With r²SCAN+rVV10, we obtain for one Ag adatom on strained Cu(110) (εxx = εyy = +1.5%) an energy change on exchange with a surface atom of 0.163 eV.

Calculations on a single Sn adatom on Au(111) with r²SCAN+rVV10 yield an energy change on exchange with a surface atom of 0.608 eV.

With DFT (PBEsol), we obtain for a single W adatom on Ti(0001) (remark: the program warned about an electronic state; functionals disagree on its spin) an energy change on exchange with a surface atom of -1.517 eV.

With r²SCAN+rVV10, we obtain for an individual Ni atom on the (110) surface of Al (remark: the adatom is metastable, as it's lower once it enters or rearranges the surface) an energy change on exchange with a surface atom of -0.339 eV.

With r²SCAN+rVV10, we obtain for an isolated Co adatom on Ta(110) whose top layer contains Si at a fraction of 1/4 (remark: the adatom is metastable, as it's lower once it enters or rearranges the surface; probably depends on the cell's size; the added element's arrangement is assumed) an energy change on exchange with a surface atom of -0.278 eV.

With r²SCAN+rVV10, we obtain for an individual In atom on the (100) surface of Pt an energy change on exchange with a surface atom of 0.354 eV.